DFT results

At the r2SCAN meta-GGA level, TiTa2Ge6 (C222) (+2.4% uniaxial strain along [001]) shows a cell volume per atom of 16 Å³/atom.
According to MACE-MPA-0 (machine-learned potential), BaLi2SiS3Se (P1) has a cell volume per atom of 23 Å³/atom.
According to DFT (PBEsol), Ba5YC6 (C2/m) (+0.75% uniaxial strain along [010]) has a unit-cell parameter a of 6.727 Å, a b of 12.17 Å, a lattice constant c of 7.016 Å, a density of 5.240 g cm⁻³, a nearest-neighbor distance averaged over all atoms of 2.582 Å and a shortest C–neighbor distance in the first coordination shell of 2.353 Å.
According to HSE06 hybrid DFT, AgSbSe (Pnma) (+1.6% uniaxial strain along [001]) has a computed min. direct gap of 0.677 eV.